Simulation summary

crystal; symmetry; case; functional; result
TeO3; R-3c; -; HSE06; calculated least direct gap 3.05 eV
lithium carbide; Immm; gap: HSE06; the Bethe-Salpeter equation (on r2SCAN's bands); "binding energy of the lowest singlet exciton by the Bethe-Salpeter equation 1.285 eV; height of the first bright exciton above the lowest singlet 623 meV; total oscillator strength of the first bright exciton 1.88 per nm³; best-polarised oscillator strength of the first bright exciton 5.6 per nm³; height of the lowest singlet exciton above the lowest triplet 677.0 meV"
AlCd2AgSe4; I-42m; -; r2SCAN+rVV10 with independent particles and HSE06's gap, where absorption reaches 1 per μm; photon energy at which absorption reaches 1 per μm 1.99 eV
ZnSr2SiC6; P-6m2; -; r²SCAN; "width of the hyperbolic range of photon energy 0.00 eV; chroma C* 6; lightness L* 64; redness a* -2; yellowness b* -6; least plasma energy over polarisations 1.90 eV"
LiCrSnSe4; P2/m; -; r2SCAN+rVV10; calculated band gap 0.70 eV
ordered Ta0.5Nb0.5S2; P-6m2; wavelength: 633, thickness: 10; r2SCAN, for the best-conducting or the mean polarisation; energy of the lowest plasmon for the best-conducting or the mean polarisation 22.41 eV
SrBa2; Cmcm; temperature: 300; PET-OMat, anharmonic (SCPH), static frequency at 300 K, on a structure that the potential relaxed and DFT didn't; static frequency of the lowest optical mode at Γ at 300 K by SCPH in a learned potential 21 cm⁻¹
ZnFeRbAs2; I-4m2; -; r2SCAN, averaged at 300 K; mean hole mass 0.54 mₑ